Computed values

According to r²SCAN, B2DyIr3 (space group P6/mmm) has an ε1 at 633 nm of 8.9 and an imaginary part of the dielectric function at 633 nm of 17.
According to r²SCAN, Ag8Ga2Mg (space group C2/m) has an ε1 at 633 nm of -17 and an imaginary part of the dielectric function at 633 nm of 13.
At the r²SCAN level, Ir3Mg2Sn2 (space group R-3m) shows an ε1 at 633 nm of 0.89 and an imaginary part of the dielectric function at 633 nm of 18.
At the r²SCAN level, Ca5Cd3 (space group P4/mmm) shows an ε1 at 633 nm of -8.9 and an imaginary part of the dielectric function at 633 nm of 3.5.
At the r²SCAN level, CaGaGeLa (space group Amm2) shows an ε1 at 633 nm of 5.1 and an imaginary part of the dielectric function at 633 nm of 15.
According to r²SCAN, Cu3Ir2Sc4 (space group P-3m1) has an ε1 at 633 nm of -3.4 and an imaginary part of the dielectric function at 633 nm of 18.
According to r²SCAN, Sc3Au4Al2 (space group C2/m) has an ε1 at 633 nm of -2.9 and an imaginary part of the dielectric function at 633 nm of 16.
At the r²SCAN level, MgRu5Zr4 (space group P4/mmm) shows an ε1 at 633 nm of 5.1 and an imaginary part of the dielectric function at 633 nm of 19.
At the r²SCAN level, Sc4PdAu2Zn (space group R-3m) shows an ε1 at 633 nm of -2.8 and an imaginary part of the dielectric function at 633 nm of 8.0.
According to r²SCAN, Mg5NiPt4 (space group P4/mmm) has an ε1 at 633 nm of -9.7 and an imaginary part of the dielectric function at 633 nm of 15.
At the r²SCAN level, AsPd3Sr (space group P4/nmm) shows an ε1 at 633 nm of 1.6 and an imaginary part of the dielectric function at 633 nm of 17.
At the r²SCAN level, As4Ni7Ti3 (space group C2/m) shows an ε1 at 633 nm of 2.8 and an imaginary part of the dielectric function at 633 nm of 25.
According to r²SCAN, Au3BaPt (space group P6_3/mmc) has an ε1 at 633 nm of 2.6 and an imaginary part of the dielectric function at 633 nm of 17.
At the r²SCAN level, HfMoNb2 (space group Immm) shows an ε1 at 633 nm of -0.62 and an imaginary part of the dielectric function at 633 nm of 25.
At the r²SCAN level, Cu2PdSeTe2 (space group C2/m) shows an ε1 at 633 nm of -6.7 and an imaginary part of the dielectric function at 633 nm of 15.
According to r²SCAN, In8La2Mg (space group P4/mmm) has an ε1 at 633 nm of -18 and an imaginary part of the dielectric function at 633 nm of 20.
At the r²SCAN level, La6Ir2In (space group C2/m) shows an ε1 at 633 nm of -3.5 and an imaginary part of the dielectric function at 633 nm of 19.
According to r²SCAN, Ir2GaAl (space group Fm-3m) has an ε1 at 633 nm of 3.0 and an imaginary part of the dielectric function at 633 nm of 16.
According to r²SCAN, Sc3Zr3MnAs2 (space group P-62m) has an ε1 at 633 nm of 1.2 and an imaginary part of the dielectric function at 633 nm of 18.
According to r²SCAN, MgHf3Zn4 (space group Pmmm) has an ε1 at 633 nm of 2.4 and an imaginary part of the dielectric function at 633 nm of 24.
According to r²SCAN, CaIn5Ir (space group P4/mmm) has an ε1 at 633 nm of -8.6 and an imaginary part of the dielectric function at 633 nm of 22.
According to r²SCAN, Au2PdZn3 (space group P4/mmm) has an ε1 at 633 nm of -16 and an imaginary part of the dielectric function at 633 nm of 3.3.
At the r²SCAN level, full-Heusler MnRh2Sb (space group Fm-3m) shows an ε1 at 633 nm of 6.3 and an imaginary part of the dielectric function at 633 nm of 13.
At the r2SCAN+rVV10 level, Bi3Ca2In3 (space group Pmmm) shows an ε1 at 633 nm of -18 and an imaginary part of the dielectric function at 633 nm of 18.